Computed values

Within r2SCAN meta-GGA, an additional N atom in a-Al60Ti40 (in one cell, at the most stable site, with nearby atoms Ti 1.94, Ti 1.98, Ti 2.11, Ti 2.12, Ti 2.14 Å away, without zero-point energy) (remark: not checked against measurements; a learned potential made the glass) is found to have a ΔE_sol per atom from N2(g) at the lowest-energy site of -2.87 eV.
The point defect Mn(Mg) in rock-salt MgO (charge +2, 3 unpaired electrons) was studied in r2SCAN + T-matrix (remark: not checked against measurements; the defect's scattering is probably a little low; a charged defect's resonance can depend on the cell's size; leaves out scattering by the defect's spin or reorientation), where its lowest resonance frequency in phonon scattering from the phase shifts, including broad resonances equals 11 THz.
the reaction Rh(CH2CHCHCH2)(Cp)* → Rh(Cp)* + CH2CHCHCH2* on Rh(111) precovered with 1.9 (Cp) per nm² (1.57 nm² cell) was studied in RPBE//rev-vdW-DF2 (remark: the barrier may be too high, as the path starts above the reactants' lowest state; DFT didn't follow the whole path), where its E_TS − E(gas-phase reactant) equals 2.91 eV.
Within PBE0-D3(BJ)//ωB97X-D3(BJ), the reactant complex of the gas-phase protolysis Pt(CH3)(cod)F + HF → Pt(cod)F2 + CH4 (singlet; cod: 1,5-cyclooctadiene) (remark: not checked against measurements) is found to have an enthalpy minus the summed enthalpies of the isolated reactants, all at 298 K of -62.6 kJ mol⁻¹.
hydroxylated α-Al2O3(1-102), with 4.1 terminal OH and 4.1 bridging OH per nm², after adsorbing 0.8 HCl per nm² (1.22 nm² cell) was studied in HSE06//r2SCAN+rVV10 (remark: the starting surface has a lower form), where its VBM of the upper half of the slab vs. vacuum equals -7.50 eV and its E_LUMO − E_vac for the upper half of the slab equals -1.20 eV.
Within r2SCAN meta-GGA, an O atom (bonded to 2 In and 1 Ga; 3.36 Å from the defect) at an O vacancy with one H 4.1 Å away (charge -1; as H on metal; the missing O was bonded to 1 In and 2 Ga; the metals nearest to the vacant site are In at 1.6 Å, In at 1.6 Å, In at 2.9 Å, In at 3.2 Å and Ga at 3.5 Å) in amorphous In-Ga oxide (In:Ga = 2:1) (remark: such values missed their lab check; a learned potential made the glass; metals trap two of the electrons, and in HSE06 such forms are almost never as stable as charge +1) is found to have a ¹⁷O quadrupolar coupling constant C_Q of 5.36 MHz and an electric-field-gradient (EFG) asymmetry η of 0.69.
Within r2SCAN+rVV10, the reaction Si-O + H2 → Si-H + H-O of one molecule with one Si-O bond in amorphous SiO2 of low density (at one 1.63 Å bond picked for a low transition state, with the attacked Si bonded to 4 O, and the leaving O to 2 Si at an angle of 125° to the bond, at the transition state) (remark: the glass is a bond-switching model) is found to have an imaginary frequency (rest of the glass fixed) of 1133 1/cm, a Si(attacked)–O(leaving) distance of 1.86 Å, a distance from the molecule-derived attacking H to the attacked Si site of 1.65 Å, a distance between the attacking H of the molecule and the transferred H of 1.10 Å and a r(leaving O···transferred H) of 1.16 Å.
Within HSE06 hybrid DFT, a Zr atom (bonded to 6 O at 2.03 to 2.63 Å; 4.4 Å from the defect's centre; 6.0 Å into the amorphous Hf0.5Zr0.5O2 from the interface) at interstitial H (charge +1; 4.6 Å into the amorphous Hf0.5Zr0.5O2 from the interface) in a stack of amorphous Hf0.5Zr0.5O2 on amorphous SiO2 (remark: one small model of the interface) is found to have an IAO partial charge on Zr in the ground state of 1.64 e.
Within rev-vdW-DF2, SiH3Cl(ads) on Mo3Si(110) with Si termination and a precoverage of 8.9 Si/nm² (1.35 nm² cell) is found to have a Bader net charge Q_ads of -0.04 e, an adsorption-induced work function change of -0.06 eV and a largest harmonic frequency of the adsorbed species of 2191 1/cm.
Within G0W0@ωB97X-D3(BJ)//ωB97X-D3(BJ), gaseous IrH(PF3)3 (name: hydridotris(trifluorophosphine)iridium) (remark: not checked against measurements) is found to have an ionization energy of occupied level 7, counted from the highest, degenerate levels grouped of 15.8 eV, an ionization energy of occupied level 8, counted from the highest, degenerate levels grouped of 16.0 eV, an ionization energy of occupied level 9, counted from the highest, degenerate levels grouped of 16.1 eV, an ionization energy of occupied level 10, counted from the highest, degenerate levels grouped of 16.6 eV, an ionization energy of occupied level 11, counted from the highest, degenerate levels grouped of 16.8 eV and an ionization energy of occupied level 12, counted from the highest, degenerate levels grouped of 17.8 eV.
Within LAK ΔSCF on r2SCAN geometries, a Zn atom (neighbours O at 1.90, 1.92, 2.00 and 2.13 Å; nearest metal Zn at 2.78 Å; 2.34 Å from the defect) at an O vacancy (charge +2; the missing O was bonded to 1 Ga and 2 Zn; nearest metals Zn at 2.3 Å, Zn at 2.4 Å, Ga at 2.5 Å, Zn at 2.9 Å and Ga at 3.0 Å) in amorphous In-Ga-Zn oxide (In:Ga:Zn = 1:3:6) (remark: not checked against measurements; a learned potential made the glass; without the cell's charged background, about 0.2 eV higher per unit of positive charge) is found to have a ΔBE(Zn 2p) relative to the Zn mean in the defect-free film of 0.71 eV.
Within CCSD(T)//ωB97X-D3(BJ), the gas-phase ionizing electron–AsH2(NiPr2) collision yielding AsH2 + NiPr2⁺ + 2e (fragment ion rearranged) (remark: not checked against measurements) is found to have a 0 K thermochemical threshold energy of 6.86 eV.
Within rev-vdW-DF2, the reaction NiCp2* + H* → Ni(Cp)* + CpH* on Ni/Si-terminated NiSi(111) precovered with 2.6 H per nm² (1.54 nm² cell) (remark: this method missed its lab check on clean surfaces' barriers; the layer rearranges into a higher form than its reference, and a lower one may exist; the path may rise further; the barrier may be too low, as DFT didn't follow the whole path; only an estimate, as no saddle converged) is found to have an E_a relative to separately adsorbed reactants of 0.94 eV.
Within HSE06 on r2SCAN+rVV10 geometries, (Mg, Hf)-codoped w-GaN with Mg on 8.33% and Hf on 8.33% of cation sites ((0001) film at -2% biaxial strain, one quasi-random Ga40Mg4Hf4N48 cell, lowest unconstrained path found for polarization reversal in 48 formula units) is found to have a computed electronic band gap (at the transition state) of 3.12 eV.
Within HSE06 hybrid DFT, In on As's site in CuAu-I ordered InGaAs2 [P-4m2] (an ordered alloy, in its lowest form at each charge) (remark: the spin is unsure; not checked against measurements) is found to have a lowest eigenvalue of the elastic dipole tensor in charge state +1, with the Fermi level at the VBM (positive for lattice expansion) of -1.2 eV, an intermediate principal value of the force dipole tensor (elastic dipole, positive for dilation of the crystal) in the +1 charge state, E_F at the valence band top of 6.2 eV and a highest principal component of the elastic dipole tensor, P_max (charge state +1, Fermi level at the valence band maximum, positive for expansion of the host) of 14.3 eV.
Within PBEsol on HSE06 geometries, the complex formed by a vanadium-for-Si substitution and a Ge-for-Si substitution in 4H-SiC (4H polytype, charge 0, spin 1/2, on the hexagonal site of Si and the quasi-cubic site of Si, about Cs symmetry, nucleus: V with 4 C at 1.95 to 1.98 Å, part of the defect and with the most spin) (remark: not checked against measurements) is found to have a ⁵¹V quadrupolar coupling constant of -5.59 MHz.